Computed values

| formula | symmetry | system | method | remark | lowest principal value of the saddle's elastic dipole less the ground state's orientation average (positive if it expands the crystal) [eV] | middle principal value of the saddle's elastic dipole less the ground state's orientation average (positive if it expands the crystal) [eV] | highest principal value of the saddle's elastic dipole less the ground state's orientation average (positive if it expands the crystal) [eV] |
|---|---|---|---|---|---|---|---|
| anatase TiO2 | I41/amd | Ag migration by the interstitial mechanism, path: the lowest for long-range travel, charge +2 | PBEsol | the supercell may bias an open shell's anisotropy; not checked against measurements | -5.3 | 5.7 | 11.7 |
| 3C-SiC | F-43m | Al migration by the vacancy mechanism, path: the lowest for long-range travel, on Si's site, paired with a vacancy of Si, charge -1 | HSE06 | a change of spin could lower the barrier; the pair may not be bound; not checked against measurements | 5.9 | 12.5 | 31.9 |
| alpha-quartz germanium dioxide | - | migration of the Pt interstitial, path: the lowest for long-range travel along one line, charge +2 | r2SCAN | a rival form or path lies close; not checked against measurements | -1.2 | 3.7 | 5.1 |
| corundum (alumina) | - | migration of the Mn interstitial, path: the lowest for long-range travel within one plane, charge +1 | r2SCAN | a change of spin could lower the barrier; a rival form or path lies close; the supercell may bias an open shell's anisotropy; not checked against measurements | 5.1 | 16.0 | 20.2 |
| calcium fluoride (CaF2) | Fm-3m | migration of the vanadium interstitial, path: the lowest for long-range travel, charge +2 | r2SCAN | depends on the cell's size; the supercell may bias an open shell's anisotropy; not checked against measurements | 0.0 | 5.5 | 16.1 |
| boron nitride (BN) | F-43m | migration of the S interstitial, path: the lowest for long-range travel, charge +2 | r2SCAN | a change of spin could lower the barrier; a rival form or path lies close; not checked against measurements | -16.5 | 4.4 | 7.5 |
| zinc-blende gallium arsenide | - | migration of the He interstitial, path: the lowest for long-range travel, charge 0 | r2SCAN | this method missed its lab check | -2.1 | 3.0 | 3.0 |